Simulation summary

- intermetallic Ni3Cu5 [Cmmm, #65]: DFT-r2SCAN (remark: the magnetic order is undecided) net spin moment 0.0 μB/atom
- ZrNiSb (zirconium nickel antimonide) [Pnma, #62]: DFT-r2SCAN net spin moment 0.0 μB/atom
- Ca2ZnAsN [Imma]: DFT-HSE06 net spin moment 0.0 μB/atom
- TaAl2 [I41/amd]: DFT-r2SCAN net spin moment 0.0 μB/atom
- Y2SiH [Cmcm, #63]: DFT-r2SCAN net spin moment 0.2 μB/atom
- Hf3C2N [Immm, #71]: DFT-r2SCAN net spin moment 0.0 μB/atom
- ordered Mg0.25Zn0.75O [Pm-3m, #221]: r²SCAN+rVV10 net spin moment 0.0 μB/atom
- La2SiP [Cmcm, #63]: DFT-r2SCAN net spin moment 0.0 μB/atom
- ZnBeGe2N4 [Pc, #7]: r²SCAN+rVV10 net spin moment 0.0 μB/atom
- K2TiO3 (potassium titanium oxide) [Cmcm, #63]: r²SCAN+U net spin moment 0.0 μB/atom
- intermetallic MnZn2Ga [P4/mmm, #123]: DFT-r2SCAN (remark: the magnetic order is undecided) net spin moment 0.8 μB/atom
- Fe5AlSi4 [P4/mmm]: DFT-r2SCAN net spin moment 0.0 μB/atom
- Cs3BiO3 (cesium bismuth oxide) [P213, #198]: r²SCAN+rVV10 net spin moment 0.0 μB/atom
- ordered Hg0.5Zn0.5S [P3m1, #156]: DFT-HSE06 net spin moment 0.0 μB/atom
- intermetallic PaRhAl5 [P4/mmm, #123]: DFT-r2SCAN net spin moment 0.0 μB/atom
- intermetallic Mn4Al11 [P-1, #2]: DFT-r2SCAN net spin moment 0.1 μB/atom